DFT results

W2Mo5, (001) surface slab, t_film ≈ 10 Å, surface ∥ parent {411}_cubic, outermost Mo → Nb
functional: optB88-vdW
electronic density of states near the Fermi level (within about 0.2 eV): 0.877 states/eV per atom

LaTiSi2 in Pmn2_1
functional: LDA
remark: doubtful: it includes the strain energy of another functional's geometry
formation enthalpy: -0.65 eV atom⁻¹

LaSn2Pb in P4/mmm
functional: MACE-MPA-0 (machine-learned potential)
S-wave velocity of the polycrystalline material: 1.622 km/s
Debye temperature ΘD from the average sound velocity: 176.6 K

4H-tin disulfide, 2D form, 1-layer
functional: PBE+D3(BJ)
average nearest-neighbour interatomic distance: 2.587 Å
height difference Δz between the highest and lowest atoms: 2.972 Å
cell length a: 3.668 Å

ordered In0.5Ga0.5N in P3m1, (11-20) facet, film thickness 6.7 Å
functional: PBE+D3(BJ)
electron affinity: 4.34 eV

Zr3STe5 in P3m1, Se_{Te} (site 4 of 5), 1 of 20 replaced
functional: r²SCAN+rVV10
remark: doubtful: it includes the strain energy of another functional's geometry
substitution energy E_sub: -0.78 eV

ordered PbTe0.5S0.5 in R-3m, (11-20) facet, film thickness 6.5 Å
functional: HSE06
calculated VBM–CBM gap: 0.24 eV

ordered PbTe0.5Se0.5 in Pmc2_1
functional: PET-OMat-S (machine-learned potential)
cell volume per atom: 33.5 Å^3/atom

HfSSe in P3m1, 2D form, N = 2 layers
functional: MS2
remark: doubtful
electron affinity: 5.08 eV

ordered CuGa0.5In0.5O2 in P-3m1, Cd_{In}, 1 of 4 replaced
functional: RPBE
remark: doubtful: it includes the strain energy of another functional's geometry
substitution energy E_sub: 1.78 eV

Al3PAs2 in Imm2, (010) facet, film thickness 18.0 Å
functional: PBE
VBM depth below vacuum: 5.41 eV

W2MoSi6 in C222, (001) surface, 13.2 Å film
functional: HSEsol
calculated VBM–CBM gap: 0.00 eV

ScInGeSiO7 in P1
functional: PBEsol
direction-averaged hole mass mh (harmonic mean): 1.998 mₑ
Sc2GeSiO7–In2GeSiO7 mixing energy (Cm endmembers as reference): 2.443 meV/atom

ordered Zn0.5Cd0.5S in P-4m2
functional: PET-OMat-S (machine-learned potential)
incompressibility: 60 GPa

ordered In0.5Ga0.5As0.5Sb0.5 in P3m1
functional: PET-OMat-S (machine-learned potential)
formation enthalpy: -0.12 eV atom⁻¹

potassium (K) in Im-3m, (110) facet, film thickness 18.7 Å
functional: PBE
electronic density of states near the Fermi level (within about 0.2 eV): 0.880 states/eV per atom

CuSnO2 in P4mm, 2D form, N = 3 layers
functional: PBE+D3(BJ)
work function Φ: 5.12 eV

ordered AlP0.75Sb0.25 in Pmm2
functional: PBE
highest Gamma-point phonon wavenumber of the calculated cell: 420.1 cm^-1

indium(I) iodide (InI), (001) surface slab, ~12 Å thick, outermost In replaced by Tl
functional: PBEsol
average nearest-neighbour interatomic distance: 3.236 Å
height difference Δz between the highest and lowest atoms: 9.408 Å
nearest-neighbour separation between a substitutional atom and the host film: 3.333 Å

Mn2CrO4 in C2/c, Cl substituting for O (next to 2 Cr and 2 Mn), 1 in 16
functional: r²SCAN
cell spin magnetic moment: 8.999 Bohr magnetons
largest local magnetic moment (spin contribution): 4.447 Bohr magnetons

ScGaAl2O6 in R3, V_{Sc}×, 40-atom supercell
functional: PBE
cell spin magnetic moment: 3 Bohr magnetons
largest local magnetic moment (spin contribution): 0.428 Bohr magnetons

In4N3Sb in Pmm2
functional: LDA
remark: doubtful
electronic density of states near the Fermi level (within about 0.4 eV): 0.158 states/eV per atom

CsRbSe in P4/nmm, (100) facet, film thickness 5.7 Å
functional: HSE06@PBE
calculated direct band gap: 2.329 eV

silver pertechnetate (AgTcO4) in I4_1/a, (001) facet, film thickness 8.3 Å
functional: PBE
calculated VBM–CBM gap: 1.11 eV